{"formula": "bare Ru(0001) versus hydroxylated monoclinic ZrO2(-111), with 4.5 bridging OH per nm²", "case": "initial uptake of (benzene)(1,3-cyclohexadiene)ruthenium with no inhibitor, p_precursor = 10 Pa", "xc": "transition-state theory on r2SCAN+rVV10 (no better than guessing on published processes)", "remark": "this method missed its lab check on sticking probabilities; first steps on ideal surfaces, not a film's selectivity; the limits are for a further step that takes 1 s or no time; this approach missed its lab check on selectivity; uptake on Ru(0001) may be too high; uptake on ZrO2 may be too low", "lower bound on the orders of magnitude by which uptake is faster on Ru(0001) than on ZrO2 at 150 °C": 9.4, "lower bound on the orders of magnitude by which uptake is faster on Ru(0001) than on ZrO2 at 250 °C": 8.8, "lower bound on the orders of magnitude by which uptake is faster on Ru(0001) than on ZrO2 at 350 °C": 8.3, "upper bound for the uptake rate on Ru(0001) relative to that on ZrO2, as log10, at 150 °C": 19.3, "upper bound for the uptake rate on Ru(0001) relative to that on ZrO2, as log10, at 250 °C": 16.8, "upper bound for the uptake rate on Ru(0001) relative to that on ZrO2, as log10, at 350 °C": 14.9}